DFT results

hexagonal LaRu6Si4Y (space group P6/mmm, no. 191); PBEsol (remark: doubtful: the cell and its end members may not have kept one structure); energy of mixing from YRu3Si2 and LaRu3Si2 in the P6/mmm structure: 6.504 meV/atom